First-principles data

At the r2SCAN+rVV10//rev-vdW-DF2 level, the reaction Al(N(CH3)2)3* → Al(N(CH3)2)2* + N(CH3)2* on Al/Rh-terminated RhAl(110) precovered with 12.4 F per nm² (1.77 nm² cell) (remark: the same calculation in rev-vdW-DF2 missed its lab check on clean surfaces' barriers; the surface itself rearranges; the layer rearranges into a higher form than its reference, and a lower one may exist; an adsorbed state may be short-lived; the layer has a lower arrangement that the search missed; the layer rearranges into a lower form than its reference; may include a further rebuilding of the surface) shows an activation barrier relative to the adsorbed reactant of 0.37 eV.
At the r2SCAN+rVV10//rev-vdW-DF2 level, the formation of CH3CCHC(CH2)O* and O* from adsorbed CH3C(O)CHC(CH2)O on (010)-oriented ScSi with Sc/Si surface termination (Miller indices for c < a < b) (remark: the same calculation in rev-vdW-DF2 missed its lab check; the program warned about an electronic state; the surface itself rearranges) shows an activation barrier relative to the adsorbed reactant of 1.47 eV.
According to RPBE//rev-vdW-DF2, cyclo[CH2CH2CH2CH2CH](ads) → cyclo[CH2CH2CH2CHCH](ads) + H(ads) over Si-terminated TaSi2 (10-12) has an activation barrier relative to the adsorbed reactant of 1.17 eV.
At the RPBE//rev-vdW-DF2 level, the reaction Ru(chd)* → Ru(cyclo[CH2CHCHCHCHCH])* + H* on Al-terminated RuAl(100) (chd: 1,3-cyclohexadiene) (remark: the barrier may be too low, as DFT didn't follow the whole path) shows an activation barrier relative to the adsorbed reactant of 0.54 eV.
At the rev-vdW-DF2 level, CH2CHCCH2* dissociation to CH2CHCCH* + H* at the (211) surface of iridium (remark: this method missed its lab check) shows an activation barrier relative to the adsorbed reactant of 0.51 eV.
According to optB88-vdW//rev-vdW-DF2, the cleavage of cyclo[C(CH2CH3)(SiH2)CHCHCHCH]* into (EtCp)* and SiH2* on the Si-terminated (011) facet of IrSi (cell edges b < a < c) (remark: the same calculation in rev-vdW-DF2 missed its lab check) has an activation barrier relative to the adsorbed reactant of 1.04 eV.
According to optB88-vdW//rev-vdW-DF2, the bond-breaking step CO2* → CO* + O* on carbon-precovered molybdenum (110), 5.3 C nm⁻² (1.12 nm² cell) (remark: the same calculation in rev-vdW-DF2 missed its lab check on clean surfaces' barriers; the surface itself rearranges; the layer has a lower arrangement that the search missed) has an activation barrier relative to the adsorbed reactant of 0.50 eV.
At the RPBE//rev-vdW-DF2 level, the reaction AlH(Me-amd)* → Al(Me-amd)* + H* on Al/Ir-terminated IrAl(110) (Me-amd: N,N'-dimethylacetamidinate) (remark: a bond is so stretched that an adsorbate may be little more than its pieces) shows an activation barrier relative to the adsorbed reactant of 0.20 eV.
At the r2SCAN+rVV10//rev-vdW-DF2 level, H transfer from adsorbed CH3C to the Si/Ti-terminated C54-TiSi2(131) surface (unit cell with a < b < c) to give CH2C* and H* (remark: the same calculation in rev-vdW-DF2 missed its lab check) shows an activation barrier relative to the adsorbed reactant of 0.55 eV.
According to optB88-vdW//rev-vdW-DF2, CH3N(CH2)CH3* dissociation to CH3N(CH)CH3* + H* at the (0001) surface of ruthenium (remark: the same calculation in rev-vdW-DF2 missed its lab check) has an activation barrier relative to the adsorbed reactant of 0.38 eV.
At the r2SCAN+rVV10//rev-vdW-DF2 level, the elementary step Ni(CO)4* → Ni(CO)3* + CO* on NiSi(111) with mixed Ni/Si termination (remark: the same calculation in rev-vdW-DF2 missed its lab check) shows an activation barrier relative to the adsorbed reactant of 0.21 eV and an energy of the activated complex relative to the reactant in the gas phase of -1.26 eV.
At the rev-vdW-DF2 level, (CH3)3CN* dissociation to CH3C(CH2)(CH3)N* + H* over ε-TaN(10-11) with N termination (remark: this method missed its lab check) shows an activation barrier relative to the adsorbed reactant of 1.10 eV.